Calculated properties

1. monoclinic Ba2SiSe2S3 (Cm, monoclinic): r²SCAN50 (remark: doubtful: it includes the strain energy of another functional's geometry) mixing enthalpy with respect to Cm Ba2SiSe5 and Cm Ba2SiS5 -19.54 meV atom⁻¹